Computed values

La₂CuAl₇ (P4mm, tetragonal) was studied in PBEsol, where its ρ(300 K) equals 32.1 μΩ cm.
RhCu₂Al₄ (R3̄m, rhombohedral) was studied in HSE06, where its calculated band-gap energy equals 0.00 eV.
Sc₂AlN₃ (Immm, orthorhombic) (+2.4% uniaxial strain along [010]) was studied in HSE06, where its calculated band-gap energy equals 1.61 eV.
V2MoWO10 (P-4) was studied in LDA (remark: not the ground state; doubtful: it includes the strain energy of another functional's geometry), where its formation energy equals -2.41 eV atom⁻¹.
Within r²SCAN, Li₂InScSe₃S (P1, triclinic) is found to have a reciprocal of the direction-averaged inverse hole effective mass of 1.153 m_0.
ZrNi₂In₃ (P6/mmm, hexagonal) was studied in PBEsol (remark: doubtful: two programs disagree under PBEsol), where its frequency of the lowest Γ-point optical mode (negative values denote imaginary frequencies) equals -69.03 cm-1.
BaSbBi (Cmmm, orthorhombic) (at 4.5 GPa) was studied in r²SCAN (remark: doubtful), where its density of electronic states g(E) within roughly 0.2 eV on either side of the Fermi level equals 0.313 states/eV per atom.
NbZr₃Ti₂N₆ (P3̄m1, trigonal) was studied in PBEsol, where its formation energy equals -1.77 eV atom⁻¹.